Formula; Space group; Case; Theory; Work function [eV]
Al2PtCe(010) slab; Cmcm; Ce-terminated, with 2 Al beneath; r²SCAN; 2.24
CdNi4Pr(311) slab; F-43m; terminated by a half layer of Ni, with Cd beneath; r²SCAN; 4.01
Ruddlesden–Popper V3Sr4O10(001) slab; -; O-terminated, with Sr beneath; r²SCAN; 1.87
D022 HfAl3; I4/mmm; (001) surface, ending in HfAl over 2 Al; r²SCAN; 4.01
Cu2C3S3(110) slab; P-1; terminated by a half layer of Cu, with S beneath; r²SCAN; 5.33
CoDyC(101) slab; P4_2/mmc; Co-terminated, with Dy beneath; r²SCAN; 2.93
ZnGeAsP(10-11) slab; R3m; terminated by a half layer of Ge, with P beneath; r²SCAN; 4.62
Ir2Ca2Si(110) slab; C2/c; Ca-terminated, with Ir beneath; r²SCAN; 2.75